Simulation summary

Formula  Symmetry  Method  Lowest optical phonon at the zone centre (negative if imaginary) [cm⁻¹]
tetragonal Na$_{2}$AgCl$_{3}$  I4/mmm  AM05  38.88